First-principles data

crystal  case  method  result
non-polar orthorhombic (Pbcn) HfO2 with N on 1.56% of the anion sites and F on 1.56% of the anion sites  unstrained Hf32O62NF supercell  r2SCAN+rVV10  mean Bader charge of Hf 2.73 e; mean Bader charge of O -1.37 e; mean Bader charge of N -1.71 e; mean Bader charge of F -0.83 e
Hf0.5Zr0.5O2 in the orthorhombic Pbcn structure  in-plane cell vectors of the polar phase's (101) plane scaled by +2% biaxial strain, own orientation of lowest energy, one special quasi-random Hf16Zr16O64 cell  r2SCAN+rVV10  mean Bader charge of Hf 2.74 e; mean Bader charge of Zr 2.70 e; mean Bader charge of O -1.36 e
non-polar orthorhombic (Pbcn) Hf0.5Zr0.5O2 with C on 3.12% of the anion sites and compensating vacancies on 3.12% of the O sites  0 GPa, Hf16Zr16C2O60 quasirandom supercell, single configuration  r2SCAN+rVV10  mean Bader charge of Hf 2.67 e; mean Bader charge of Zr 2.67 e; mean Bader charge of O -1.36 e; mean Bader charge of C -1.96 e
Pca2₁ Hf0.5Zr0.5O2 with an uncompensated oxygen-vacancy concentration of 1.56% of the O sublattice  in-plane cell vectors of the polar phase's (111) plane scaled by -2% biaxial strain, own orientation of lowest energy, one special quasi-random Hf16Zr16O63 cell  r2SCAN+rVV10  mean Bader charge of Hf 2.72 e; mean Bader charge of Zr 2.61 e; mean Bader charge of O -1.35 e
non-polar orthorhombic (Pbcn) HfO2 with C on 1.56% of the anion sites and compensating vacancies on 1.56% of the O sites  stress-free, Hf32CO62 cell  r2SCAN+rVV10  mean Bader charge of Hf 2.72 e; mean Bader charge of O -1.37 e; mean Bader charge of C -2.05 e